Formula	System	Method	Remark	Result
reaction Zr(CH3O)* → Zr* + CH3O* on Al-terminated D023-ZrAl3(110)	-	rev-vdW-DF2	this method puts whole depositions too far uphill	energy of reaction with all species adsorbed separately 0.47 eV
dissociation of adsorbed CpH into adsorbed Cp and H on Ir(100)	-	RPBE//rev-vdW-DF2	not checked against measurements	energy of reaction with all species adsorbed separately -0.61 eV
Ge(111), with one H on each top Ge atom	etch step (*Ge)3GeH + Br2(g) → (*Ge)3GeBr + HBr(g) (Br2 replacing H), 1.25 nm² cell	RPBE//r²SCAN+rVV10	not checked against measurements	overall reaction energy (isolated reactants to isolated products) -1.67 eV
a-SiO2 with a low mass density	reaction Si-O + HCl → Si-Cl + H-O of one molecule with one Si-O bond, attack on Si bonded to 4 O, cleaving one 1.64 Å bond to O that bridges 2 Si at 134°, site chosen for low product energy	r²SCAN on r²SCAN+rVV10 geometries	the same calculation in r2SCAN+rVV10 missed its lab check on reaction energies; the glass is a bond-switching model	ΔrE relative to the infinitely separated molecule and glass, negative if exoergic -0.05 eV
dissociation step *CH2CH → *CH2 + *CH on the (100) facet of Rh	-	optB88-vdW//rev-vdW-DF2	not checked against measurements	energy of reaction with all species adsorbed separately -0.25 eV
Al/Ru-terminated RuAl(110): Al(Me-amd)(C2H5)* -> Al(C2H5)* + Me-amd*	Me-amd: N,N'-dimethylacetamidinate	optB88-vdW//rev-vdW-DF2	this method puts whole depositions too far uphill	energy of reaction with all species adsorbed separately 0.09 eV
CH3CH2OH(a) → CH3CHOH(a) + H(a) on Ru(0001) precovered with 1.3 2,4-dimethylpentadienyl/nm²	1.59 nm² cell, dmpd: 2,4-dimethylpentadienyl	r²SCAN+rVV10//rev-vdW-DF2	not checked against measurements	energy of reaction with all species adsorbed separately -0.28 eV
reaction Al(CH3)(Cp)* → Al(Cp)* + CH3* on Al/Cu-terminated η2-CuAl(001) (axes b < c < a)	-	optB88-vdW//rev-vdW-DF2	this method puts whole depositions too far uphill	energy of reaction with all species adsorbed separately 0.04 eV
reaction Pt(CH3)2(Cp)* → Pt(CH3)(Cp)* + CH3* on Pt(111)	-	optB88-vdW//rev-vdW-DF2	this method puts whole depositions too far uphill; an adsorbate's ring lies on the surface, and has nearly left its metal	energy of reaction with all species adsorbed separately -0.24 eV
β-phase Si3N4 (0001) surface functionalized with NH2 at 6.0 groups/nm² and NH at 6.0 groups/nm²	etch step (*N)2SiF2 + PF3(g) → (*N)SiF3 + *N(PF2) (PF3 breaking the Si-N back bond; once the site has reacted with 1 HF; the site also has a dative bond to *NH2), 1.50 nm² supercell	rev-vdW-DF2//r²SCAN+rVV10	not checked against measurements; other bonds change too	ΔE (separated reactants → product) 0.97 eV; product energy relative to the separated reactants at the best site found 0.40 eV
F atom transfer from adsorbed AlClF2 to the Al-terminated Ni2Al3(10-11) surface, leaving AlClF*	-	rev-vdW-DF2	this method puts whole depositions too far uphill	energy of reaction with all species adsorbed separately 0.34 eV